{"compound": "Al4Ca", "space_group": "I4/mmm", "system": "off-center Cl on the Al site, the 4e Al site", "method": "RPBE", "remark": "not checked against measurements; a host atom left its site as it relaxed", "relative formation energy of Cl (most stable site = 0) under extreme Al-rich conditions, at which a native defect forms at no energy cost [eV]": 0.61, "relative formation energy of Cl (most stable site = 0) under extreme Ca-rich conditions, at which a native defect forms at no energy cost [eV]": 0.00, "E_f − E_f,min for Cl sites at mid-range chemical potentials [eV]": 0.00}
{"compound": "Ru₂Si", "space_group": "Pnma", "system": "Cl on the Ru site, Ru 4c site with nearest-neighbor Si at 2.45 Å", "method": "DFT (r2SCAN)", "remark": "not checked against measurements", "relative formation energy of Cl (most stable site = 0) under extreme Ru-rich conditions, at which a native defect forms at no energy cost [eV]": 0.88, "relative formation energy of Cl (most stable site = 0) under extreme Si-rich conditions, at which a native defect forms at no energy cost [eV]": 0.00, "E_f − E_f,min for Cl sites at mid-range chemical potentials [eV]": 0.00}
{"compound": "Al3Ti", "space_group": "I4/mmm", "system": "Cl on Al's site, the 2b Al site, D022 structure", "method": "RPBE", "remark": "not checked against measurements", "relative formation energy of Cl (most stable site = 0) under extreme Al-rich conditions, at which a native defect forms at no energy cost [eV]": 0.54, "relative formation energy of Cl (most stable site = 0) under extreme Ti-rich conditions, at which a native defect forms at no energy cost [eV]": 0.00, "E_f − E_f,min for Cl sites at mid-range chemical potentials [eV]": 0.00}
{"compound": "Ta2Si", "space_group": "I4/mcm", "system": "Cl_i", "method": "DFT (r2SCAN)", "remark": "not checked against measurements", "relative formation energy of Cl (most stable site = 0) under extreme Ta-rich conditions, at which a native defect forms at no energy cost [eV]": 3.79, "relative formation energy of Cl (most stable site = 0) under extreme Si-rich conditions, at which a native defect forms at no energy cost [eV]": 2.70, "E_f − E_f,min for Cl sites at mid-range chemical potentials [eV]": 1.68}
{"compound": "ScSi", "space_group": "Cmcm", "system": "off-center Cl on the Sc site", "method": "DFT (r2SCAN)", "remark": "not checked against measurements", "relative formation energy of Cl (most stable site = 0) under extreme Sc-rich conditions, at which a native defect forms at no energy cost [eV]": 6.30, "relative formation energy of Cl (most stable site = 0) under extreme Si-rich conditions, at which a native defect forms at no energy cost [eV]": 0.00, "E_f − E_f,min for Cl sites at mid-range chemical potentials [eV]": 2.71}
{"compound": "Cu2Al3", "space_group": "P-3m1", "system": "off-center Cl on the Cu site", "method": "DFT (r2SCAN)", "remark": "not checked against measurements", "relative formation energy of Cl (most stable site = 0) under extreme Cu-rich conditions, at which a native defect forms at no energy cost [eV]": 0.16, "relative formation energy of Cl (most stable site = 0) under extreme Al-rich conditions, at which a native defect forms at no energy cost [eV]": 0.00, "E_f − E_f,min for Cl sites at mid-range chemical potentials [eV]": 0.00}
{"compound": "TiSi2", "space_group": "Fddd", "system": "Cl_Si, with a the shortest axis and c the longest", "method": "DFT (r2SCAN)", "remark": "not checked against measurements", "relative formation energy of Cl (most stable site = 0) under extreme Ti-rich conditions, at which a native defect forms at no energy cost [eV]": 0.00, "relative formation energy of Cl (most stable site = 0) under extreme Si-rich conditions, at which a native defect forms at no energy cost [eV]": 0.21, "E_f − E_f,min for Cl sites at mid-range chemical potentials [eV]": 0.00}
{"compound": "Os2Al3", "space_group": "I4/mmm", "system": "Cl_i", "method": "DFT (r2SCAN)", "remark": "not checked against measurements", "relative formation energy of Cl (most stable site = 0) under extreme Os-rich conditions, at which a native defect forms at no energy cost [eV]": 2.31, "relative formation energy of Cl (most stable site = 0) under extreme Al-rich conditions, at which a native defect forms at no energy cost [eV]": 2.20, "E_f − E_f,min for Cl sites at mid-range chemical potentials [eV]": 1.79}